At the r2SCAN+D3(BJ) level, Hf3PtSe8 in P-3m1 (-4.5% biaxial strain in the (0001) plane, other dimensions held) shows an energy difference ΔE with respect to the unstrained lattice of 56.25 meV atom⁻¹ and a mean biaxial stress (tension positive) of -8.865 GPa.

According to PBEsol, monoclinic Ca2GeS4 in No. 11 (+2.4% strain along [001], no Poisson relaxation) has an energy difference ΔE with respect to the unstrained lattice of 2.839 meV atom⁻¹ and a uniaxial tensile stress (negative in compression) of 1.868 GPa.

According to MACE-MPA-0 (machine-learned potential), GaAl3N2P2 in P3m1 (+1.5% biaxial strain in the (11-20) plane) has an energy difference ΔE with respect to the unstrained lattice of 4.025 meV atom⁻¹ and a mean biaxial stress (tension positive) of 2.751 GPa.

According to r2SCAN, cubic TiIrCu4 in No. 216 (+2.4% biaxial strain in (001), no Poisson relaxation) (remark: doubtful) has an energy difference ΔE with respect to the unstrained lattice of 19.25 meV atom⁻¹.

At the rev-vdW-DF2 level, triclinic HgGaCl4 in No. 2 (under uniaxial strain of -1.2% in the [100] direction) shows an energy difference ΔE with respect to the unstrained lattice of 0.333 meV atom⁻¹ and a uniaxial tensile stress (negative in compression) of -0.218 GPa.

According to PET-OMat-S+D3(BJ) (machine-learned potential), AgZnNbO4 in I-4 (+1.5% biaxial strain in the (001) plane) has an energy difference ΔE with respect to the unstrained lattice of 0.614 meV atom⁻¹ and a mean biaxial stress (tension positive) of 0.403 GPa.

At the bond-order (force field) level, SC16 gallium arsenide in No. 205 (+2% strain along [110], no Poisson relaxation) shows an energy difference ΔE with respect to the unstrained lattice of 1.738 meV atom⁻¹ and a uniaxial tensile stress (negative in compression) of 2.528 GPa.

At the PBEsol level, orthorhombic In7Pb5 in No. 25 ((001) biaxial strain, ε = +2.25%) (remark: doubtful) shows an energy difference ΔE with respect to the unstrained lattice of 3.044 meV atom⁻¹.

According to PBEsol, rhombohedral Ga6AlAs6Sb in No. 160 (+3% biaxial strain in (11-20), no Poisson relaxation) has an energy difference ΔE with respect to the unstrained lattice of 18.93 meV atom⁻¹ and a mean biaxial stress (tension positive) of 4.186 GPa.

At the TPSS level, Hf2TiRu in P4/mmm (-1.5% biaxial strain in the (001) plane) (remark: doubtful) shows an energy difference ΔE with respect to the unstrained lattice of 6.156 meV atom⁻¹.

According to PET-OMat-S (machine-learned potential), orthorhombic ZrV2C in No. 63 ((010) biaxial strain, ε = +2.4%) has an energy difference ΔE with respect to the unstrained lattice of 15.63 meV atom⁻¹ and a mean biaxial stress (tension positive) of 8.045 GPa.

At the MACE-MPA-0 (machine-learned potential) level, tetragonal Co5Al4 in No. 139 ((001) biaxial strain, ε = -3%) shows an energy difference ΔE with respect to the unstrained lattice of 14.96 meV atom⁻¹ and a mean biaxial stress (tension positive) of -6.890 GPa.

At the MACE-MPA-0 (machine-learned potential) level, monoclinic ordered Ga0.5Al0.5N in No. 8 ((100) biaxial strain, ε = -0.75%) shows an energy difference ΔE with respect to the unstrained lattice of 1.636 meV atom⁻¹ and a mean biaxial stress (tension positive) of -3.171 GPa.

At the PET-OMat-S (machine-learned potential) level, Sc4Fe in I4/m (+3% uniaxial strain along [001], other dimensions held) shows an energy difference ΔE with respect to the unstrained lattice of 6.808 meV atom⁻¹ and a uniaxial tensile stress (negative in compression) of 3.424 GPa.

According to PET-OMAD-S (machine-learned potential), orthorhombic Au7Cu2In2 in No. 71 ((001) biaxial strain, ε = -1.5%) has an energy difference ΔE with respect to the unstrained lattice of 3.768 meV atom⁻¹ and a mean biaxial stress (tension positive) of -2.415 GPa.

At the PET-OMAD-S (machine-learned potential) level, Ti4Mn2Rh4Au2Al3Ga in Fmm2 (+3% uniaxial strain along [010], other dimensions held) shows an energy difference ΔE with respect to the unstrained lattice of 10.65 meV atom⁻¹ and a uniaxial tensile stress (negative in compression) of 7.990 GPa.

At the PET-OMAD-S (machine-learned potential) level, tetragonal Hf3Ge2 in No. 127 ((001) biaxial strain, ε = -2.4%) shows an energy difference ΔE with respect to the unstrained lattice of 15.47 meV atom⁻¹ and a mean biaxial stress (tension positive) of -5.501 GPa.

According to PET-MAD-S 1.6 (machine-learned potential), hexagonal Hf2ScN in No. 194 (+3% biaxial strain in (10-10), no Poisson relaxation) has an energy difference ΔE with respect to the unstrained lattice of 27.28 meV atom⁻¹ and a mean biaxial stress (tension positive) of 7.711 GPa.

According to LDA, tetragonal dicobalt boride (Co2B) in No. 140 ((001) biaxial strain, ε = +1.2%) has an energy difference ΔE with respect to the unstrained lattice of 4.070 meV atom⁻¹ and a mean biaxial stress (tension positive) of 6.106 GPa.

According to PET-OMat-S (machine-learned potential), SrO2 in C2/c (+0.75% shear strain between [010] and [001]) has an energy difference ΔE with respect to the unstrained lattice of 0.078 meV atom⁻¹ and a stress in shear of 0.231 GPa.

According to SevenNet-0 (machine-learned potential), monoclinic Co2Ag2Ir3 in No. 8 (+1.6% biaxial strain in (001), no Poisson relaxation) (remark: doubtful: it relaxed to a cell whose proportions differ from the given one's by over 8%) has an energy difference ΔE with respect to the unstrained lattice of 8.002 meV atom⁻¹ and a mean biaxial stress (tension positive) of 5.315 GPa.

According to PET-MAD-S 1.6 (machine-learned potential), monoclinic HfTi2PdNi3P4 in No. 6 (+2% biaxial strain in (001), no Poisson relaxation) has an energy difference ΔE with respect to the unstrained lattice of 12.03 meV atom⁻¹ and a mean biaxial stress (tension positive) of 6.490 GPa.

At the PBEsol level, tetragonal ordered TaW0.8Mo0.2 in No. 123 (under uniaxial strain of -3% in the [110] direction) (remark: doubtful) shows an energy difference ΔE with respect to the unstrained lattice of 12.15 meV atom⁻¹.

According to MACE-MPA-0 (machine-learned potential), monoclinic V4Pd4AgAu3 in No. 5 (+1% biaxial strain in (001), no Poisson relaxation) has an energy difference ΔE with respect to the unstrained lattice of 2.765 meV atom⁻¹ and a mean biaxial stress (tension positive) of 2.765 GPa.